Calculated properties

## (001)-oriented BeTl$_{2}$GeTe$_{4}$ surface [I$\bar{4}$2m], 16.4 Å thick film
DFT-HSE06 results
calculated band gap: 0.78 eV

## (100)-oriented LaYBi surface [P4/nmm], 9.2 Å thick film
DFT (LDA) results
calculated band gap: 0.00 eV

## In$_{4}$P$_{3}$As, (11$\bar{2}$0)-cut slab, ~10 Å thick ({110} of the parent cubic lattice)
HSEsol results
calculated band gap: 1.51 eV

## (110)-oriented MnRu$_{2}$Sn surface [Fm$\bar{3}$m], 6.5 Å thick film
DFT-HSE06 results
remark: not the ground state
calculated band gap: 0.00 eV

## (10$\bar{1}$0)-oriented La$_{3}$ZnIn$_{2}$ surface [P$\bar{3}$m1], 4.7 Å thick film
DFT-HSE06 results
calculated band gap: 0.00 eV

## Zn2ZrSn3O10 [Cm]
GW (G₀W₀@r²SCAN) results
calculated band gap: 3.74 eV

## Zr3RhN [Cmcm], (110) surface, 12.5 Å film
MGGAC results
calculated band gap: 0.00 eV

## (10$\bar{1}$0)-oriented MgS surface [P6$_{3}$mc], 3.5 Å thick film
DFT-r2SCAN results
calculated band gap: 1.58 eV

## (100)-oriented RuFeIr$_{3}$ surface [C2/m], 9.7 Å thick film
DFT-PBEsol results
calculated band gap: 0.00 eV

## CrGe2 [Pnma]
DFT-HSE06 results
calculated band gap: 0.00 eV

## Ca$_{3}$Ag$_{2}$Zn [Cmmm]
DFT-HSE06 results
calculated band gap: 0.00 eV

## monoclinic AlNbO$_{4}$
evGW0@r²SCAN results
calculated band gap: 6.00 eV

## (0001)-oriented Pd$_{2}$TeSe$_{6}$ surface [P$\bar{3}$1m], 19.4 Å thick film
DFT-HSE06 results
calculated band gap: 0.00 eV

## TiAg, (101)-cut slab, around 14 angstroms thick, outermost silver swapped out for cadmium
DFT-HSE06 results
calculated band gap: 0.00 eV

## (010)-oriented Si$_{2}$CGe surface [Cm], 8.3 Å thick film
DFT-r2SCAN results
calculated band gap: 0.44 eV

## (11$\bar{2}$0)-oriented La$_{3}$P$_{2}$ surface [R$\bar{3}$m], 4.1 Å thick film
r²SCAN+SOC results
calculated band gap: 0.00 eV

## (100)-oriented HfRhNiZn surface [I$\bar{4}$m2], 6.0 Å thick film
DFT-HSE06 results
calculated band gap: 0.00 eV

## (100)-oriented Na$_{3}$VBr$_{6}$ surface [C2], 6.7 Å thick film
DFT-HSE06 results
remark: doubtful: the cells may differ in a second way, such as a distortion that only some of them made, so their differences needn't come from the stated change
calculated band gap: 2.87 eV

## CaNi$_{2}$Ga$_{2}$, (100)-cut slab, around 8 angstroms thick, outermost calcium swapped out for lithium
HISS results
calculated band gap: 0.00 eV

## (100)-oriented HgS surface [Pmmn], 8.4 Å thick film
DFT-PBEsol results
calculated band gap: 0.92 eV
measured: bulk HgS (red HgS, P3121): band gap = 2.1 eV

## LuHCl [R$\bar{3}$m], two-dimensional crystal, 2-layer stack
r²SCAN+rVV10+SOC results
calculated band gap: 0.00 eV

## (010)-oriented K$_{2}$HOBr surface [P2$_{1}$/m], 8.4 Å thick film
DFT-HSE06 results
calculated band gap: 4.82 eV

## (10$\bar{1}$0)-oriented Na$_{3}$Sr$_{3}$Sb$_{2}$Bi surface [P$\bar{6}$2m], 21.3 Å thick film
HSEsol+SOC results
calculated band gap: 0.63 eV

## Rb$_{2}$K$_{2}$Ag$_{2}$AsP [Pm]
CAM-B3LYP results
calculated band gap: 4.22 eV